Q: What does DFT-r2SCAN give for Y2CoCuSn2 in P2_1/m?
A: The volume increase of the magnetic state relative to the nonmagnetic state is 2.53 % and the ΣM is 0.93 %.